First-principles data

According to HSE06, N on O's site in amorphous In-Zn oxide (In:Zn = 2:1) (at an O site originally bonded to Zn at 2.09 Å, In at 2.15 Å, In at 2.17 Å, In at 2.21 Å) (remark: a learned potential made the glass; not checked against measurements, and a related check on crystals missed; one site in one model) has an incorporation energy of ½N2 into the O vacancy (initial charge +2, final charge -1, Fermi energy at the CBM, negative if exothermic) of 1.29 eV.
According to rev-vdW-DF2//r2SCAN+rVV10, the reaction O-[C4H12NSi]* + Hf(NMe2)4 → O-Hf(NMe2)3* + [C4H12NSi]NMe2 (Hf(NMe2)4 = tetrakis(dimethylamido)hafnium) at a full inhibitor layer of bis(dimethylamino)dimethylsilane (bound by SiMe2(NMe2)2 + H* → SiC4H12N* + C2H7N; 1.4 per nm²) on Cu2O(100) with bridging OH at an areal density of 5.6/nm², standing in for copper's native oxide (in-plane cell area 1.43 nm²) (remark: not checked against measurements; other bonds change too) has a ΔE_rxn (separated reactants → adsorbed products) of 0.23 eV and a ΔE_r for non-interacting reactants going to non-interacting products of -0.41 eV.
At the transition-state theory on optB88-vdW//r2SCAN+rVV10 level, the reaction MoF6 → MoF5* + F* (with one of the surface's O pulled off it and onto the Mo in the product's settled form) on amorphous HfO2 bearing 6.7 fluorine atoms per square nanometer (at a gas pressure of 10 Pa, in a 1.19 nm² simulation cell) (remark: r2SCAN+rVV10 missed its lab check on sticking probabilities; includes a rearrangement of the surface; one patch of a glass that a learned potential made; the product can fall back, so it assumes a further step that takes 1 s; the slab has a lower form) shows a log10(r_net / s⁻¹) per site at 150 °C, competing reactions neglected of 4.2, a log10(r_net / s⁻¹) per site at 250 °C, competing reactions neglected of 4.2, a log10(r_net / s⁻¹) per site at 350 °C, competing reactions neglected of 3.6 and a log10(r_net / s⁻¹) per site at 450 °C, competing reactions neglected of 1.5.
According to PBEsol on HSE06 geometries, the carbon–nitrogen complex (C(Si)–N(O)) in alpha-quartz SiO2 (charge 0, spin 1/2, about C1 symmetry, nucleus: O with 1 C at 1.39 Å and 1 Si at 1.64 Å, 2.26 Å from the atom with the most spin) has a Fermi contact hyperfine coupling a_iso of ¹⁷O of -26.7 MHz, an anisotropic part b of the ¹⁷O hyperfine interaction (A∥ = a_iso + 2b) of -13.2 MHz, an eQV_zz/h at the ¹⁷O nucleus of -9.54 MHz and an atomic spin population (Voronoi partitioning) of 0.076 electrons.
At the PBE0-D3(BJ) level, the gas-phase reaction CoCp(CO)(NMe3) → CoCp(CO) + NMe3 (remark: this method missed its lab check; a ground state's spin is unsure) shows a ΔH_diss(298 K) of the bond of 56.1 kJ mol⁻¹ and an entropy of reaction at 298 K and 1 bar of 151 J/(mol K).
According to ωB97M-V//r2SCAN+rVV10, the reaction Al* + 3 F* + TMEDA(g) → Al vacancy + AlF3(TMEDA)(g) (TMEDA = tetramethylethylenediamine) at a top Al atom (originally bonded to 2 O and 2 F) on amorphous Al2O3 with 7.2 F per nm² (1.11 nm² cell) (remark: not checked against measurements; one patch of a glass that a learned potential made; the surface is metastable, as it has a lower form) has an overall energy of reaction per atom etched of 0.92 eV.
According to r2SCAN+rVV10, a substrate-free Hf0.5Zr0.5O2 film with a thickness of 6 cation layers, cut parallel to the (001) plane of the polar Pca21 crystal (HF coverage of 1 per 26 Å² on each side, polar axis along [001], Hf and Zr on alternating planes, faces identified by the as-cut polarization) (remark: not checked against measurements; the film left that phase as it relaxed, and what it became depends on the search) has a slab energy in excess of the bulk crystal and free HF at 0 K, divided by the total area of both surfaces of 0.653 J/m^2 and a total energy referenced to the bulk monoclinic (P21/c) crystal and isolated HF molecules at T = 0 K of 218.9 meV per cation.
At the r2SCAN (VASP) level, CrB-type NbB (remark: not checked against measurements) shows a G/A (ballistic) across (001) of 0.573 ×10¹⁵ S/m², a G/A (ballistic) across (100) of 0.450 ×10¹⁵ S/m², a G/A (ballistic) across (010) of 0.562 ×10¹⁵ S/m², a G/A (ballistic) across (110) of 0.465 ×10¹⁵ S/m², a G/A (ballistic) across (101) of 0.489 ×10¹⁵ S/m² and a G/A (ballistic) across (011) of 0.568 ×10¹⁵ S/m².